We ran LDA on LiCuB2Si2 [P-3m1] (at 3 GPa) and found that its calculated band gap is 0.00 eV. When rhombohedral AlGa5N6 [R3] is calculated with GFN1-xTB (tight binding), the lowest optical phonon at the zone centre (negative if imaginary) is 99.31 cm⁻¹. We ran LAK on monoclinic Cd5MgS3Se3 [Pm] and found that its calculated smallest direct gap is 1.871 eV. We ran r²SCAN on monoclinic Bi2K3 [C2/c] (remark: doubtful: it includes the strain energy of another functional's geometry) and found that its energy of formation is -0.47 eV/atom. We ran PBEsol on monoclinic Br4RbTl [P2_1/c] and found that its mean electron mass is 0.44 m_e. When tetragonal AgInTi2 [P4mm] (-1% strain applied along the [100] axis) is calculated with LDA, the lowest optical phonon at the zone centre (negative if imaginary) is 120.0 cm⁻¹. We ran PBE on cubic Ba2O6TiZr [Fm-3m] (under biaxial strain of +4.5% in the (001) plane) and found that its energy relative to the unstrained cell is 47.47 meV/atom and its mean in-plane stress, positive in tension is 11.26 GPa. When B2 AlRu [Pm-3m] is calculated with MACE-MPA-0 (machine-learned potential), the longitudinal speed of sound in a polycrystal is 6.707 km/s, the transverse speed of sound in a polycrystal is 3.931 km/s and the elastic Debye temperature is 543.3 K. We ran PBEsol on In2GaP2As [P3m1] (+2% biaxial strain in the (10-10) plane) and found that its volume is 25.1 Å³/atom. We ran PBEsol on tetragonal hafnium zirconate [P-4m2] (-2% strain applied along the [001] axis) and found that its lowest optical phonon at the zone centre (negative if imaginary) is 113.4 cm⁻¹ and its mean electronic relative permittivity is 5.414. When monoclinic MoS2Se2W [Cm] (under biaxial strain of -1% in the (100) plane) is calculated with PET-MAD-S 1.6+D3(BJ) (machine-learned potential), the volume is 19.0 Å³/atom. We ran HSE06@PBE on trigonal BeHg2MgS4 [P3m1] and found that its calculated band gap is 1.19 eV.